DFT results

ordered InGa$_{0.5}$Al$_{0.5}$Se$_3$ in P-6m2
functional: PBEsol
remark: doubtful
elastic modulus C$_{44}$: 29.60 GPa
Hill-averaged Poisson ratio: 0.362
longitudinal acoustic velocity (polycrystalline average): 4.080 km s⁻¹
transverse wave speed c$_T$ in a polycrystalline solid: 1.899 km s⁻¹
Debye temperature Θ$_D$ from the average sound velocity: 219.8 K